Cd3BeTe4 (I-42m, #121) by HSE06 -> ΔHf -0.54 eV atom⁻¹
AlWSr2O6 (Fm-3m, #225) by WC -> DOS near EF (about ±0.4 eV) 0.411 states/eV per atom
Zn5YSb (P4/mmm, #123) by HSE06 -> DOS near EF (about ±0.2 eV) 0.349 states/eV per atom, Voigt–Reuss–Hill shear modulus 30.37 GPa, VRH Young's modulus 77.42 GPa, C11 82.78 GPa, C12 51.12 GPa, C13 33.13 GPa
V4Ta2ZrHfGe4 (I4mm, #107) by PET-OMat-S (machine-learned potential) -> softest optical mode frequency at q = 0 (negative if unstable) 82.44 cm⁻¹